Calculated properties

| crystal | system | functional | remark | result |
|---|---|---|---|---|
| Co at the Σ7 (111) twist grain boundary in fcc Cu | with 0.86 solute atoms per square nanometre | PBEsol | the same calculation in r2SCAN missed its lab check; the solute's site lies off the boundary plane | lowest segregation energy E_seg,min with respect to the most stable solute site in bulk Cu (negative if bound) 0.02 eV |
| Mn diffusion along the coincidence interface of Cu(111) with Si-terminated 3C-SiC(111) | matched at 13:9 surface cells, rotated by 13.9°, SiC strained by -1.4% and -1.4% | r2SCAN | this method missed its lab check; an idealized interface | energy change on segregation from the lowest-energy site in bulk Cu (negative if energetically favourable) -0.31 eV |